GGA-PBEsol predicts that the band of the symmetric C-H stretch of CH3 bonded to Si (2 modes per cell) at the reacting site after the step O-H* + SiMe3(OEt) → O-SiMe2(OEt)* + CH4 on α-cristobalite SiO2(101) with 4.9 single silanols per nm² (1.6 nm² cell) (remark: not checked against measurements; the product may have lower forms) has an IR band intensity per simulation cell (electric field along the surface normal) of 3.1 km/mol.